1. GaSnF$_{5}$ (C2/c, No. 15), Tl incorporated on the Sn sublattice ($\mathrm{Tl_{Sn}}$), substituted fraction x = 1/4: DFT (PBEsol) ΔE$_{sub}$ 1.71 eV
2. IrB (P63/mmc), Al substituting for B, 1 in 16: DFT (PBEsol) ΔE$_{sub}$ 1.06 eV
3. Nb3WCr8 (P3m1), Zr substituting for Nb (next to 12 Cr, 3 Nb and 1 W), 1 in 9: optB88-vdW (remark: doubtful: it includes the strain energy of another functional's geometry) ΔE$_{sub}$ -0.05 eV
4. In$_{3}$Ir$_{2}$Ti$_{3}$ (P$\bar{6}$2m, No. 189), Sc incorporated on the Ti sublattice ($\mathrm{Sc_{Ti}}$), substituted fraction x = 1/9: MACE-MPA-0 (machine-learned potential) ΔE$_{sub}$ -0.36 eV
5. Al$_{12}$Ga$_{3}$Zn (P4/mmm, No. 123), Cd incorporated on the Al sublattice ($\mathrm{Cd_{Al}}$) (site 3 of 5), substituted fraction x = 1/24: DFT (r2SCAN) ΔE$_{sub}$ 0.58 eV
6. Rh$_{5}$CrMg$_{2}$B$_{2}$ (P4/mbm, No. 127), Ga incorporated on the B sublattice ($\mathrm{Ga_{B}}$), substituted fraction x = 1/8: r²SCAN+rVV10 (remark: not the ground state; doubtful: it includes the strain energy of another functional's geometry) ΔE$_{sub}$ 1.41 eV
7. Co$_{3}$Y$_{2}$Ge (R$\bar{3}$m, No. 166), Zr incorporated on the Y sublattice ($\mathrm{Zr_{Y}}$), substituted fraction x = 1/8: hybrid DFT (HSE06) ΔE$_{sub}$ -0.28 eV
8. PtPdCaGe$_{2}$ (I$\bar{4}$m2, No. 119), Co incorporated on the Pd sublattice ($\mathrm{Co_{Pd}}$), substituted fraction x = 1/5: SevenNet-0 (machine-learned potential) ΔE$_{sub}$ 0.54 eV
9. Cu2GaAlTe4 (I-4), Sn substituting for Al, 1 in 4: PET-OMat-S (machine-learned potential) ΔE$_{sub}$ 1.17 eV
10. InGa5Sb6 (P-4m2), Cd substituting for Ga (site 3 of 3), 1 in 10: DFT (r2SCAN) ΔE$_{sub}$ 0.69 eV
11. NbMo5 (C2/m), Ta substituting for Nb, 1 in 6: MACE-MPA-0 (machine-learned potential) ΔE$_{sub}$ -0.12 eV
12. Ca2Au4AgAl3 (C222), In substituting for Al (5-fold site), 1 in 9: PET-MAD-S 1.6 (machine-learned potential) ΔE$_{sub}$ 0.49 eV
13. Pd13Te3 (Fd-3m), Cu substituting for Pd (next to 1 Te), 1 in 26: DFT (r2SCAN) ΔE$_{sub}$ 0.33 eV
14. ZrScN$_{2}$ (R$\bar{3}$m, No. 166), C incorporated on the N sublattice ($\mathrm{C_{N}}$), substituted fraction x = 1/14: DFT (PBEsol) ΔE$_{sub}$ 2.31 eV
15. Pt4Pd3Al (C2/m), Cd substituting for Al, 1 in 4: r²SCAN+SOC (remark: doubtful: it includes the strain energy of another functional's geometry) ΔE$_{sub}$ 2.00 eV
16. PdZrSi (Pnma, No. 62), Li incorporated on the Pd sublattice ($\mathrm{Li_{Pd}}$), substituted fraction x = 1/8: DFT (r2SCAN) ΔE$_{sub}$ 1.47 eV